First-principles data

With optB88-vdW//rev-vdW-DF2, we obtain for reaction of adsorbed hfac with adsorbed O to give CF₃C(O)CC(CF₃)O* and OH* on Ir(100) (hfac: hexafluoroacetylacetonate) (remark: the same calculation in rev-vdW-DF2 missed its lab check; the barrier may be too low, as DFT didn't follow the whole path) an activation energy relative to the separately adsorbed reactants of 1.02 eV.